DFT results

At the B3LYP-D4/C-PCM level, the aqueous cleavage of the Ge-Ge bond of Ge(GeH3)(OH)2-GeH3 (a cluster model of germanium) by HF (2 further explicit waters, etchant at 1 mol/L, direct path with no adduct) (remark: this method missed its lab check; ωB97M-V's barriers for Ge and SiGe are far above those from measured etch rates) shows a Gibbs free energy increase at 25 °C between the two points that define the ωB97M-V barrier of 151.5 kJ/mol.

According to B3LYP-D4/C-PCM, the aqueous-phase F⁻ attack that cleaves the Si–N bond of the SiN_x model cluster Si(NH2)3-NH2 (no additional explicit waters, 1 M etchant, associative pathway) (remark: this method missed its lab check; with so few waters the barrier may be far off; ωB97M-V's Si-N barriers are far below those from measured etch rates) has a Gibbs free energy increase at 25 °C between the two points that define the ωB97M-V barrier of 129.2 kJ/mol.

According to B3LYP-D4/C-PCM, H3PO4-mediated Si–O bond breaking with H3O⁺ participation in the oxidized-SiGe model compound Si(OH)3-OGe(OH)3 in water (microsolvated by 3 additional H2O, c(preassociated etchant) = 1 mol/L, associative path) (remark: this method missed its lab check) has a Gibbs free energy increase at 25 °C between the two points that define the ωB97M-V barrier of 43.0 kJ/mol.

According to B3LYP-D4/C-PCM, Sc–O bond cleavage in ScCl2(H2O)-OSc(OH)2(H2O) (a cluster model of Sc2O3) by OH⁻ in aqueous solution (hydrolytic pathway, 1 M etchant, 3 added explicit waters) (remark: this method missed its lab check; the metal has fewer neighbors than in many solids, so may react far more easily than its film; the metal may hold too few waters; ωB97M-V's barriers on metals are below measured ones; forms with a further bridge, which can be much lower, were left out) has a Gibbs free energy increase at 25 °C between the two points that define the ωB97M-V barrier of 46.3 kJ/mol.

At the B3LYP-D4/C-PCM level, the aqueous Ga(OH)2(H2O)-AsH2 + HCl reaction (Ga–As cleavage, GaAs cluster model) (3 additional explicit water molecules, 1 M preassociated etchant, incoming ligand binds to the metal first) (remark: this method missed its lab check; the metal has fewer neighbors than in many solids, so may react far more easily than its film; the metal may hold too few waters; ωB97M-V's barriers on metals are below measured ones) shows a Gibbs free energy increase at 25 °C between the two points that define the ωB97M-V barrier of 75.3 kJ/mol.

According to B3LYP-D4/C-PCM, scission of the Si–P linkage in SiF3–PH2 (cluster representing Si:P) by the OH⁻ anion in water (associative pathway, 3 additional explicit waters, etchant concentration 1 mol/L) (remark: this method missed its lab check) has a Gibbs free energy increase at 25 °C between the two points that define the ωB97M-V barrier of 69.2 kJ/mol.

According to B3LYP-D4/C-PCM, the aqueous ScCl2(H2O)-NHSc(OH)2(H2O) + HCl reaction (Sc–N cleavage, ScN cluster model) (3 additional explicit water molecules, 1 M preassociated etchant, incoming ligand binds to the metal first) (remark: this method missed its lab check; the metal has fewer neighbors than in many solids, so may react far more easily than its film; the metal may hold too few waters; ωB97M-V's barriers on metals are below measured ones; forms with a further bridge, which can be much lower, were left out) has a Gibbs free energy increase at 25 °C between the two points that define the ωB97M-V barrier of 69.2 kJ/mol.

At the B3LYP-D4/C-PCM level, the aqueous cleavage of the Hf-O bond of Hf(OH)3-OAl(OH)2(H2O) (a cluster model of doped or mixed HfO2) by F⁻ (3 further explicit waters, etchant at 1 mol/L, a path on which the metal first binds the new group) (remark: this method missed its lab check; the metal has fewer neighbors than in many solids, so may react far more easily than its film; the metal may hold too few waters; ωB97M-V's barriers on metals are below measured ones; forms with a further bridge, which can be much lower, were left out) shows a Gibbs free energy increase at 25 °C between the two points that define the ωB97M-V barrier of 59.0 kJ/mol.

According to B3LYP-D4/C-PCM, acid hydrolysis of the Hf–O bond in the HfO2 cluster model Hf(OH)3-OHf(OH)3 by aqueous H3O⁺ (hydrolytic pathway, 1 M etchant, 6 added explicit waters) (remark: this method missed its lab check; the metal has fewer neighbors than in many solids, so may react far more easily than its film; the metal may hold too few waters; ωB97M-V's barriers on metals are below measured ones; forms with a further bridge, which can be much lower, were left out) has a Gibbs free energy increase at 25 °C between the two points that define the ωB97M-V barrier of 72.3 kJ/mol.

At the B3LYP-D4/C-PCM level, the Si-N cleavage reaction in silicon nitride wet etching by aqueous H2PO4⁻ (model cluster Si(NH2)(OH)2-NH2) (associative pathway, 3 additional explicit waters, etchant concentration 1 mol/L) (remark: this method missed its lab check; ωB97M-V's Si-N barriers are far below those from measured etch rates) shows a Gibbs free energy increase at 25 °C between the two points that define the ωB97M-V barrier of 22.8 kJ/mol.

At the B3LYP-D4/C-PCM level, the aqueous Zr(OH)3-OZr(OH)3 + HF reaction (Zr–O cleavage, ZrO2 cluster model) (with 6 extra explicit water molecules and 1 M etchant, route where the new group first attaches to the metal) (remark: this method missed its lab check; the vibrations don't confirm a saddle; the metal has fewer neighbors than in many solids, so may react far more easily than its film; the metal may hold too few waters; ωB97M-V's barriers on metals are below measured ones; forms with a further bridge, which can be much lower, were left out) shows a Gibbs free energy increase at 25 °C between the two points that define the ωB97M-V barrier of 45.5 kJ/mol.

At the B3LYP-D4/C-PCM level, the aqueous SiF3-OSiH3 + H3PO4 reaction (Si–O cleavage, SiO2 cluster model) (associative pathway, 4 additional explicit waters, etchant concentration 1 mol/L) (remark: this method missed its lab check) shows a Gibbs free energy increase at 25 °C between the two points that define the ωB97M-V barrier of 40.7 kJ/mol.

According to B3LYP-D4/C-PCM, the aqueous cleavage of the Si-Ge bond of Si(OH)2-Ge on an edge of a ten-atom cage cut from silicon and capped with H, as on a (100) face, with Si elsewhere (a cluster model of SiGe) by HF2⁻ (associative pathway, 3 additional explicit waters, etchant concentration 1 mol/L) (remark: this method missed its lab check; ωB97M-V's barriers for Ge and SiGe are far above those from measured etch rates) has a Gibbs free energy increase at 25 °C between the two points that define the ωB97M-V barrier of 55.0 kJ/mol.

At the B3LYP-D4/C-PCM level, Si-Si oxidation by H2SO5(aq) at SiHF-Si (edge of H-passivated Si10 cage, Si(100) cluster model) (3 extra explicit H2O, preassociated etchant at 1 mol/L, multistep oxidation) (remark: this method missed its lab check) shows a Gibbs free energy increase at 25 °C between the two points that define the ωB97M-V barrier of 91.6 kJ/mol.

According to B3LYP-D4/C-PCM, Si–N bond cleavage in the silicon nitride cluster model Si(NH2)3-NH2 by HF with H3PO4 in aqueous solution (microsolvated by 3 additional H2O, c(preassociated etchant) = 1 mol/L, associative path) (remark: this method missed its lab check; another of the molecules may react from a side branch more easily; ωB97M-V's Si-N barriers are far below those from measured etch rates) has a Gibbs free energy increase at 25 °C between the two points that define the ωB97M-V barrier of 38.1 kJ/mol.

At the B3LYP-D4/C-PCM level, Si-H bond cleavage in SiH-H on the edge of a 10-atom silicon cage cluster, H-capped as on a (100) surface, by aqueous NH2O⁻ (associative pathway, 3 additional explicit waters, etchant concentration 1 mol/L) (remark: this method missed its lab check) shows a Gibbs free energy increase at 25 °C between the two points that define the ωB97M-V barrier of 78.8 kJ/mol.

At the B3LYP-D4/C-PCM level, HO2⁻-mediated Ge–Ge bond oxidation of the Ge model cluster GeH2(GeH3)–GeH3 in water (no further explicit waters, etchant at 1 mol/L, one-step oxidation) (remark: this method missed its lab check; with so few waters the barrier may be far off; ωB97M-V's barriers for Ge and SiGe are far above those from measured etch rates) shows a Gibbs free energy increase at 25 °C between the two points that define the ωB97M-V barrier of 82.4 kJ/mol.

According to B3LYP-D4/C-PCM, the splitting of Si(OH)3-OH at its Si-O bond by HF2⁻ dissolved in water (associative pathway, 6 additional explicit waters, etchant concentration 1 mol/L) (remark: this method missed its lab check) has a Gibbs free energy increase at 25 °C between the two points that define the ωB97M-V barrier of 45.1 kJ/mol.

According to B3LYP-D4/C-PCM, H3PO4-mediated In–O bond scission in [In(OH)3–OSi(OH)3]⁻ (In silicate cluster model) in water (with 3 extra explicit water molecules and 1 M etchant, route where the new group first attaches to the metal) (remark: this method missed its lab check; a structure keeps a stray imaginary mode; the metal has fewer neighbors than in many solids, so may react far more easily than its film; the metal may hold too few waters; ωB97M-V's barriers on metals are below measured ones; forms with a further bridge, which can be much lower, were left out) has a Gibbs free energy increase at 25 °C between the two points that define the ωB97M-V barrier of 35.6 kJ/mol.

At the B3LYP-D4/C-PCM level, water-induced Ge–O bond scission in aqueous Ge(OH)-OGeOH (a molecular model of GeO) (3 additional explicit water molecules, pure water, associative mechanism) (remark: this method missed its lab check) shows a Gibbs free energy increase at 25 °C between the two points that define the ωB97M-V barrier of 32.7 kJ/mol.

At the B3LYP-D4/C-PCM level, the aqueous cleavage of the Si-O bond of Si(OH)2-O in the ring Si(OH)2O(SiH2O)4 (a cluster model of SiO2) by H2PO4⁻ (3 further explicit waters, etchant at 1 mol/L, associative path) (remark: this method missed its lab check) shows a Gibbs free energy increase at 25 °C between the two points that define the ωB97M-V barrier of 54.7 kJ/mol.

According to B3LYP-D4/C-PCM, the aqueous cleavage of the Si-C bond of SiF3-CH2Cl (a cluster model of a low-k film, as made or after a plasma) by HF (associative pathway, 3 additional explicit waters, etchant concentration 1 mol/L) (remark: this method missed its lab check) has a Gibbs free energy increase at 25 °C between the two points that define the ωB97M-V barrier of 146.2 kJ/mol.

At the B3LYP-D4/C-PCM level, the aqueous oxidation of the Si-H bond of SiH(NH2)2-H (a cluster model of hydrogen-rich nitride or polysilazane) by peracetic acid (3 extra explicit H2O, [etchant] = 1 M, multistep oxidation pathway) (remark: this method missed its lab check; probably overstates the barrier, as another protonated group would leave first) shows a Gibbs free energy increase at 25 °C between the two points that define the ωB97M-V barrier of 36.3 kJ/mol.

At the B3LYP-D4/C-PCM level, the cleavage of the Si–H bond in SiH(SiH3)F-H (Si cluster model) by aqueous HF2⁻ (associative pathway, 3 additional explicit waters, etchant concentration 1 mol/L) (remark: this method missed its lab check) shows a Gibbs free energy increase at 25 °C between the two points that define the ωB97M-V barrier of 72.2 kJ/mol.